| Compound | Case | Functional | Remark | Log10 of the rate constant of the reaction from the adsorbed state in s⁻¹ (400 °C) |
|---|---|---|---|---|
| amorphous SiO2 with 4.1 OH per nm² | reaction MoF6 → MoF5* + F* at a full inhibitor layer of ethanol (bound by EtOH + OH* → C2H5O* + H2O; 3.4 per nm²), 1.45 nm² cell, gas at 10 Pa | transition-state theory on HSE06-D3(BJ)//r2SCAN+rVV10 | not checked against measurements; one patch of a glass that a learned potential made; the slab has a lower form; with estimated vibrations | 4.6 |